DFT results

## Pb3Se2Te (I4/mmm), (110) surface, 9.3 Å film
PBE0@PBE results
E_vac − E_CBM: 3.3 eV